Calculated properties

Task: estimate the SevenNet-l3i5 (machine-learned potential) result for Be2HgZnSe4 [#8].
Answer: min. optical phonon freq. at Γ (imag. as negative) 31.55 cm⁻¹

Task: estimate the DFT (LDA) result for NiAs-type AlAs [P63/mmc] (-1% uniaxial strain along [0001]).
Answer: min. optical phonon freq. at Γ (imag. as negative) 166.8 cm⁻¹

Task: estimate the PET-MAD-S 1.6 (machine-learned potential) result for CsNa2BiF6 [R3].
Answer: min. optical phonon freq. at Γ (imag. as negative) 66.00 cm⁻¹

Q: What does HISS give for Pd3S2 [#155]?
A: The min. optical phonon freq. at Γ (imag. as negative) is 113.2 cm⁻¹.

Q: What does DFT-PBEsol give for GaAl2As2Sb [#119]?
A: The min. optical phonon freq. at Γ (imag. as negative) is 63.69 cm⁻¹.

Task: estimate the DFT-PBEsol result for Ti2SiGe [#10].
Answer: min. optical phonon freq. at Γ (imag. as negative) 101.0 cm⁻¹

Task: estimate the DFT (LDA) result for Pb2HgSe2Te [#164].
Answer: min. optical phonon freq. at Γ (imag. as negative) 37.81 cm⁻¹

Q: What does DFT (r2SCAN) give for 211 MAX phase Ta2AlC ((10-10)-plane biaxial strain: +2.4%)?
A: The min. optical phonon freq. at Γ (imag. as negative) is 59.88 cm⁻¹.

Q: What does PET-OMat-S (machine-learned potential) give for α-Sr2VO4 [#139] ((001)-plane biaxial strain: +2%)?
A: The min. optical phonon freq. at Γ (imag. as negative) is 83.77 cm⁻¹.

Q: What does SevenNet-l3i5 (machine-learned potential) give for TiIrAl4 [Cmmm]?
A: The min. optical phonon freq. at Γ (imag. as negative) is 73.46 cm⁻¹.

Task: estimate the HSE06+D3 result for LiYCl4 [#12].
Answer: min. optical phonon freq. at Γ (imag. as negative) 69.98 cm⁻¹

Task: estimate the MACE-MPA-0 (machine-learned potential) result for Ca2P2O7 [#12].
Answer: min. optical phonon freq. at Γ (imag. as negative) 94.79 cm⁻¹

Q: What does hybrid DFT (HSE06) give for Cd2ZrN2 [#164]?
A: The min. optical phonon freq. at Γ (imag. as negative) is 56.20 cm⁻¹.

Task: estimate the DFT-PBEsol result for YZnSn2 [#129] ((001)-plane biaxial strain: +0.5%).
Answer: min. optical phonon freq. at Γ (imag. as negative) 55.88 cm⁻¹

Q: What does DFT (r2SCAN) give for Mn3Ge [P63/mmc] (remark: doubtful)?
A: The min. optical phonon freq. at Γ (imag. as negative) is 114.8 cm⁻¹.

Task: estimate the DFT-PBEsol result for InAl4SbAs4 [#160] ((11-20)-plane biaxial strain: +0.5%).
Answer: min. optical phonon freq. at Γ (imag. as negative) 36.64 cm⁻¹